Simulation summary

compound	space group	method	remark	energy of mixing from TaZrCN and VZrCN in the P3m1 structure [meV/atom]
monoclinic Zr$_{2}$VTaC$_{2}$N$_{2}$	Pm	DFT (r2SCAN)	doubtful: it includes the strain energy of another functional's geometry	-2.263